| formula | symmetry | case | method | remark | work function [eV] |
|---|---|---|---|---|---|
| hexagonal CuBaSi(11-20) surface | P-6m2 | 12.3 Å film | AM05 | - | 2.33 |
| ReMoTiS6 | - | isolated sheet | DFT (LDA) | - | 5.73 |
| ScCoC2 | P4/nmm | (100) surface, 5.0 Å film | HISS | - | 3.93 |
| orthorhombic InAg2Au3(100) surface | Pmmn | 4.8 Å film | r²SCAN+SOC | - | 4.62 |
| orthorhombic NiScMg(001) surface | Cmcm | 7.5 Å film | DFT (r2SCAN) | - | 3.62 |
| cubic RuBa2LiO6(110) surface | Fm-3m | 11.3 Å film | DFT (r2SCAN) | - | 5.06 |
| ScAg3Zn2 | P63/mmc | (10-10) surface, 11.6 Å film | DFT (r2SCAN) | - | 4.27 |
| monoclinic Cr3V4(010) surface | Cm | 5.8 Å film | DFT-PBEsol | - | 4.15 |
| MnNiSe2 | P-3m1 | (10-10) surface, 9.4 Å film | DFT-PBEsol | - | 4.99 |
| tetragonal ZnRh5(101) surface | P4/mmm | 10.5 Å film | DFT (r2SCAN) | - | 4.61 |
| L21 AlCu2Sc(110) surface | - | 6.5 Å film | DFT-PBEsol | - | 4.00 |
| orthorhombic Mo3W2Ta3(010) surface | Immm | 6.7 Å film | DFT (LDA) | - | 4.66 |
| tetragonal Al5Ni2TaTi2(101) surface | P4/mbm | 7.1 Å film | hybrid DFT (HSE06) | - | 4.01 |
| hexagonal HfBe2(11-20) surface | P6/mmm | 3.8 Å film | DFT-PBEsol | - | 4.33 |
| trigonal Sn6Cu3AuCo2(11-20) surface | P312 | 7.0 Å film | hybrid DFT (HSE06) | - | 4.26 |
| hexagonal Al3ZnMg3Ge2(10-10) surface | P-62m | 11.7 Å film | DFT (LDA) | - | 3.65 |
| tetragonal Al4GaY5(110) surface | P4/mmm | 5.0 Å film | DFT (r2SCAN) | - | 3.09 |
| Ta2PtS2Se4 | - | P_Se defect (3-fold site) in a sheet, 25% P | AM05 | doubtful | 5.60 |
| tetragonal CoRhSrSi2(100) surface | I-4m2 | 4.0 Å film | hybrid DFT (HSE06) | - | 3.76 |
| VSe5 | - | Mo_V defect in a sheet, 1 in 6 | HISS | doubtful: this k-mesh is coarse for a metal | 4.37 |
| tetragonal NiCoMo2(100) surface | I4/mmm | 7.4 Å film | DFT (r2SCAN) | - | 4.35 |
| hexagonal GaNi3Te2 | P63/mmc | isolated sheet, 2 layers | r²SCAN+rVV10 | - | 4.41 |
| tetragonal Ni2CaSiAs(100) surface | I4mm | 6.0 Å film | DFT-PBEsol | - | 3.97 |
| cubic AlCuNiZr(110) surface | F-43m | 8.6 Å film | r²SCAN+rVV10 | - | 4.03 |